Relaxed structures from a DFT study of the aqueous cleavage of the Ge-O bond of Ge(OH)3-OGe(OH)3 (a cluster model of GeO2) by water; 1 further explicit water

They can include metastable forms and fragments. Learned potentials proposed many of the starting structures.

The reactants' complex (2 Ge, 10 H and 9 O atoms, singlet), relaxed in B3LYP-D4 in a continuum of water:
21
pbc="F F F"
O 0.405 -1.436 -2.028
Ge 1.293 -0.007 -1.471
O 2.361 0.559 -2.76
O 2.392 -0.329 -0.126
O 0.152 1.308 -1.079
Ge -1.165 1.473 0.095
O -2.388 0.216 -0.006
O -0.489 1.425 1.754
O -2.044 2.969 -0.248
O 0.736 -1.054 1.944
O -1.051 -2.142 0.192
H -0.157 -1.802 -1.301
H 1.888 0.747 -3.587
H 1.894 -0.63 0.675
H 0.307 -0.178 2.082
H 0.189 2.107 1.9
H -1.47 3.753 -0.261
H 1.014 -1.368 2.818
H -1.991 -0.691 0.068
H -1.455 -2.994 0.413
H -0.421 -1.925 0.923

The products' complex (2 Ge, 10 H and 9 O atoms, singlet), relaxed in B3LYP-D4 in a continuum of water:
21
pbc="F F F"
O 3.268 -0.935 -2.06
Ge 1.883 -0.406 -1.088
O 1.378 -1.637 0.101
O 0.385 -0.272 -2.048
O 2.447 1.096 -0.38
Ge -2.051 -0.449 0.766
O -2.003 0.307 -0.829
O -1.204 -1.992 0.877
O -3.717 -0.864 1.205
O -1.38 0.79 1.874
O 0.589 2.466 0.952
H 3.117 -1.797 -2.482
H 2.023 -1.758 0.817
H 0.5 0.268 -2.847
H -1.141 0.135 -1.285
H -0.256 -1.896 0.604
H -4.294 -0.086 1.266
H -1.289 0.483 2.791
H -0.122 1.871 1.292
H 0.136 3.085 0.36
H 1.731 1.591 0.115

An intermediate (2 Ge, 10 H and 9 O atoms, singlet), relaxed in B3LYP-D4 in a continuum of water:
21
pbc="F F F"
O 1.366 -1.703 -0.994
Ge 1.806 -0.666 0.393
O 2.879 0.669 -0.055
O 2.655 -1.587 1.643
O 0.255 -0.043 0.958
Ge -0.569 1.423 0.319
O -0.75 1.565 -1.453
O 0.853 2.583 0.321
O -1.582 2.304 1.492
O -1.384 -2.161 -1.046
O -2.262 -0.003 0.241
H 2.046 -2.351 -1.241
H 2.354 1.505 -0.002
H 2.248 -2.454 1.807
H -1.418 0.958 -1.805
H 1.029 2.922 1.212
H -2.381 1.807 1.725
H -1.684 -2.201 -1.967
H -0.406 -2.06 -1.099
H -3.07 0.321 -0.192
H -1.986 -0.83 -0.258

An intermediate (2 Ge, 10 H and 9 O atoms, singlet), relaxed in B3LYP-D4 in a continuum of water:
21
pbc="F F F"
O 0.972 -2.257 -0.55
Ge -0.755 -2.02 -0.284
O -1.309 -2.449 1.326
O -1.781 -3.004 -1.336
O -0.985 -0.256 -0.628
Ge 0.415 1.516 -0.623
O 1.611 2.883 -0.698
O -0.941 2.125 -1.614
O 1.49 0.271 -1.337
O 0.102 1.41 1.145
O -0.128 -0.66 2.936
H 1.355 -1.397 -0.86
H -0.885 -1.847 2.001
H -1.526 -2.941 -2.272
H 1.258 3.706 -0.327
H -0.74 3.024 -1.924
H 2.392 0.62 -1.436
H -1.912 0.034 -0.58
H 0.605 2.105 1.604
H 0.77 -0.934 3.175
H -0.007 0.07 2.282
